Calculated properties

Q: What does r2SCAN meta-GGA give for Ir2 W1 (C2/m, #12)?
A: The DOS within ~0.2 eV of EF is 0.795 states/eV per atom, the GH is 180.1 GPa, the Young's modulus (Voigt–Reuss–Hill average) is 462.7 GPa, the ν (Hill average) is 0.285, the polycrystalline longitudinal sound velocity is 5.282 km s⁻¹ and the speed of sound (shear waves, polycrystal) is 2.897 km s⁻¹.

Task: estimate the DFT (PBEsol) result for Ga1 Mn2 Ta1 (P4/mmm, #123) (biaxial ε∥ = +3.6%, (001) plane).
Answer: DOS within ~0.2 eV of EF 0.709 states/eV per atom, Fermi-surface average of vF 2.138 10⁵ m/s, spin polarisation in the vicinity of the Fermi level -82.56 %, maximum atom-resolved spin moment 1.175 μ_B, magnetocrystalline anisotropy energy E_MCA (positive favors an easy axis) 0.268 meV per atom and magnetocrystalline anisotropy energy density (positive for an easy axis) 3.194 MJ/m³

Q: What does DFT (PBEsol) give for Cd1 La2 O2 Pd1 Sb2 (P-4m2, #115)?
A: The DOS within ~0.2 eV of EF is 0.309 states/eV per atom.

Q: What does mBEEF give for As1 La4 Te2 Ti1 (P2/m, #10)?
A: The DOS within ~0.2 eV of EF is 0.480 states/eV per atom, the spin polarisation in the vicinity of the Fermi level is 2.64 % and the maximum atom-resolved spin moment is 2.143 μ_B.